Calculated properties

Task: estimate the LDA result for Ta6WC7 (C2/m).
Answer: density of states within about 0.4 eV of the Fermi energy 0.349 states/eV per atom

Task: estimate the BEEF-vdW result for Al2Co8NbTi (P3m1, No. 156).
Answer: density of states within about 0.4 eV of the Fermi energy 1.252 states/eV per atom, spin polarization near EF -31.59 % and maximum site-projected spin moment 1.331 Bohr magnetons

Q: What does OFR2 give for Pt substituting for Cu in AgCuIn4 (Fmmm) (1 in 4) (remark: doubtful: the average over energy may be far from the value at the Fermi level itself, and can even change the other way)?
A: The density of states within about 0.4 eV of the Fermi energy is 0.374 states/eV per atom.

Task: estimate the PBEsol result for Cu2BaSi (Pmmn, No. 59).
Answer: density of states within about 0.4 eV of the Fermi energy 0.453 states/eV per atom

Task: estimate the optB88-vdW result for a neutral Sn monovacancy in SnZnCa2 (P4/mmm, No. 123) (32-atom cell).
Answer: density of states within about 0.4 eV of the Fermi energy 0.481 states/eV per atom

Task: estimate the HSE06 result for a neutral S monovacancy (site 3 of 7) in SnW3S7Se (P3m1, No. 156) (36-atom cell) (remark: doubtful: the cells may differ in a second way, such as a distortion that only some of them made, so their differences needn't come from the stated change).
Answer: density of states within about 0.4 eV of the Fermi energy 0.010 states/eV per atom

Task: estimate the HSE03 result for a Sb dopant on a S site (site 1 of 2) in 4Hb-TaS2 (1 in 24).
Answer: density of states within about 0.4 eV of the Fermi energy 0.449 states/eV per atom

Q: What does HSE06 give for Cu2Au (I4_1/amd, No. 141)?
A: The density of states within about 0.4 eV of the Fermi energy is 0.212 states/eV per atom.

Q: What does optB88-vdW give for a neutral Fe monovacancy (next to 4 Co and 10 Fe) in PtCo2Fe9 (P4/mmm, No. 123) (24-atom cell)?
A: The density of states within about 0.4 eV of the Fermi energy is 0.810 states/eV per atom, the spin polarization near EF is -40.31 %, the net spin magnetisation per cell is 52.76 Bohr magnetons and the maximum site-projected spin moment is 2.720 Bohr magnetons.

Task: estimate the PBEsol result for Ba2Au7Sn (P-4m2).
Answer: density of states within about 0.4 eV of the Fermi energy 0.370 states/eV per atom

Task: estimate the LDA result for Zr3VN (C2/m).
Answer: density of states within about 0.4 eV of the Fermi energy 0.882 states/eV per atom

Task: estimate the r2SCAN result for a neutral Au-on-Ge antisite in Al4AuSrGe2 (R-3m, No. 166) (32-atom cell).
Answer: density of states within about 0.4 eV of the Fermi energy 0.221 states/eV per atom

Task: estimate the vdW-DF2 result for a neutral Al-on-Pt antisite (8-fold site) in Al4Pt3TiY2 (P-4m2, No. 115) (30-atom cell).
Answer: density of states within about 0.4 eV of the Fermi energy 0.677 states/eV per atom

Task: estimate the GFN1-xTB (tight binding) result for Sn substituting for Ti in TiS (P-6m2) (1 in 18) (remark: doubtful: this method may have relaxed the cell to another structure than the given one).
Answer: density of states within about 0.4 eV of the Fermi energy 2.712 states/eV per atom

Q: What does r²SCAN+SOC give for a Fe dopant on a Ni site in Al2NiIr2MnTi2 (P-4m2, No. 115) (1 in 4)?
A: The density of states within about 0.4 eV of the Fermi energy is 0.406 states/eV per atom.

Q: What does HSE06 give for Ba2GeTe5 (Cm)?
A: The density of states within about 0.4 eV of the Fermi energy is 0.087 states/eV per atom.

Task: estimate the PBEsol result for a neutral Cu-on-Al antisite (site 1 of 5) in Al5CuTi (R3m, No. 160) (28-atom cell).
Answer: density of states within about 0.4 eV of the Fermi energy 0.556 states/eV per atom

Task: estimate the optB88-vdW result for a B dopant on a C site (site 3 of 4) in TaSi3C4 (P3m1, No. 156) (1 in 16) (remark: doubtful: the average over energy may be far from the value at the Fermi level itself, and can even change the other way).
Answer: density of states within about 0.4 eV of the Fermi energy 0.228 states/eV per atom

Q: What does rVV10 give for a neutral Sb self-interstitial in InSb5Te9 (P1, No. 1) (30-atom cell)?
A: The density of states within about 0.4 eV of the Fermi energy is 0.308 states/eV per atom.

Task: estimate the r²SCAN+D3(BJ) result for a Se dopant on a S site (site 2 of 3) in PdTa2S6 (C2/m, No. 12) (1 in 18).
Answer: density of states within about 0.4 eV of the Fermi energy 0.097 states/eV per atom

Task: estimate the r2SCAN result for Ni3VSe4 (P-43m, No. 215).
Answer: density of states within about 0.4 eV of the Fermi energy 0.850 states/eV per atom

Q: What does PBEsol give for a Mn dopant on a Co site (next to 4 B, 2 Co and 9 Ni) in Ni3Co4FeB4 (Amm2, No. 38) (1 in 12) (remark: doubtful)?
A: The density of states within about 0.4 eV of the Fermi energy is 0.910 states/eV per atom, the spin polarization near EF is -23.47 %, the net spin magnetisation per cell is 14.96 Bohr magnetons and the maximum site-projected spin moment is 2.224 Bohr magnetons.

Task: estimate the r2SCAN result for Cu2YO4 (I4_1/a, No. 88).
Answer: density of states within about 0.4 eV of the Fermi energy 0.231 states/eV per atom, spin polarization near EF 88.70 % and maximum site-projected spin moment 0.351 Bohr magnetons

Task: estimate the HSE06 result for In substituting for Al (next to 8 Al and 4 Nb) in Ti2NbAl5 (I4/mmm) (1 in 25).
Answer: density of states within about 0.4 eV of the Fermi energy 0.417 states/eV per atom

Task: estimate the PBEsol result for AuCu2Ag5 (Pmm2, No. 25).
Answer: density of states within about 0.4 eV of the Fermi energy 0.274 states/eV per atom and ΔE_mix vs. Pmm2 Ag5Cu3 and Pmm2 Ag5Au3 -15.02 meV/atom

Task: estimate the r2SCAN result for Pb2ZnCdAs4 (I-4, No. 82).
Answer: density of states within about 0.4 eV of the Fermi energy 0.091 states/eV per atom

Q: What does r²SCAN+SOC give for a Te dopant on a Se site in In2Ni3Se2 shandite (1 in 8)?
A: The density of states within about 0.4 eV of the Fermi energy is 0.481 states/eV per atom.

Task: estimate the v2-sregTM result for HfTiSe3Te (P3m1) (remark: doubtful).
Answer: density of states within about 0.4 eV of the Fermi energy 0.373 states/eV per atom

Q: What does PBEsol give for a Si dopant on an Al site in AlAg2Ca5 (Fmmm, No. 69) (1 in 4)?
A: The density of states within about 0.4 eV of the Fermi energy is 0.695 states/eV per atom.

Q: What does r²SCAN+SOC give for Pb3La5S (P6_3/mcm, No. 193)?
A: The density of states within about 0.4 eV of the Fermi energy is 0.659 states/eV per atom.

Q: What does MS1 give for Co substituting for V in rutile VO2 (P42/mnm) (25% Co)?
A: The density of states within about 0.4 eV of the Fermi energy is 0.292 states/eV per atom, the spin polarization near EF is 87.96 %, the net spin magnetisation per cell is 1.998 Bohr magnetons and the maximum site-projected spin moment is 0.786 Bohr magnetons.

Task: estimate the HSE06 result for a neutral Si monovacancy (5-fold site) in RhEuSi3 (I4mm, No. 107) (25-atom cell).
Answer: density of states within about 0.4 eV of the Fermi energy 0.385 states/eV per atom, spin polarization near EF 15.13 %, net spin magnetisation per cell 34.47 Bohr magnetons and maximum site-projected spin moment 6.854 Bohr magnetons